Simulation summary

r2SCAN+rVV10 run on Tl4CeY3Se8 in R-3m finished: nearest neighbours (Y–Se) = 2.88 Å, nearest neighbours (Ce–Se) = 2.95 Å, nearest neighbours (Tl–Se) = 3.25 Å
r2SCAN run on TaRh2Ir8 in C2/m finished: nearest neighbours (Ir–Ir) = 2.70 Å, nearest neighbours (Rh–Ir) = 2.70 Å, nearest neighbours (Ta–Ir) = 2.71 Å
r2SCAN run on MgIn3 in P4/mmm finished: nearest neighbours (Mg–In) = 3.14 Å, nearest neighbours (In–In) = 3.32 Å
r2SCAN+rVV10 run on Ba3Mg2Bi4 in C2/m finished: nearest neighbours (Mg–Bi) = 2.94 Å, nearest neighbours (Ba–Bi) = 3.54 Å
r2SCAN run on tetragonal Al2Ni9Mg in P4/mmm, no. 123 finished: nearest neighbours (Ni–Al) = 2.48 Å, nearest neighbours (Ni–Ni) = 2.48 Å, nearest neighbours (Mg–Ni) = 2.52 Å
r2SCAN+U run on monoclinic CoCu2TeO6 in C2/c, no. 15 finished: nearest neighbours (Te–O) = 1.90 Å, nearest neighbours (Cu–O) = 1.91 Å, nearest neighbours (Co–O) = 2.02 Å
r2SCAN+U run on Ra2ScNpO6 in Fm-3m finished: nearest neighbours (Sc–O) = 2.14 Å, nearest neighbours (Np–O) = 2.15 Å, nearest neighbours (Ra–O) = 3.03 Å
r2SCAN run on rhombohedral Zn8CuMg3 in R3m, no. 160 finished: nearest neighbours (Zn–Zn) = 2.50 Å, nearest neighbours (Mg–Zn) = 2.89 Å, nearest neighbours (Cu–Zn) = 2.90 Å
r2SCAN+rVV10 run on monoclinic ordered Rb0.5K0.5SbS2 in C2, no. 5 finished: nearest neighbours (Sb–S) = 2.44 Å, nearest neighbours (K–S) = 3.24 Å, nearest neighbours (Rb–S) = 3.25 Å
r2SCAN run on hexagonal V4SiC2S in P-6m2, no. 187 finished: nearest neighbours (V–C) = 2.04 Å, nearest neighbours (V–S) = 2.41 Å, nearest neighbours (V–Si) = 2.53 Å
r2SCAN run on rhombohedral ordered TlIn0.5Al0.5F3 in R-3, no. 148 finished: nearest neighbours (Al–F) = 1.82 Å, nearest neighbours (In–F) = 2.67 Å, nearest neighbours (Tl–F) = 2.83 Å
r2SCAN+U run on triclinic NpAg2KBr8 in P-1, no. 2 finished: nearest neighbours (Ag–Br) = 2.62 Å, nearest neighbours (Np–Br) = 2.77 Å, nearest neighbours (K–Br) = 3.38 Å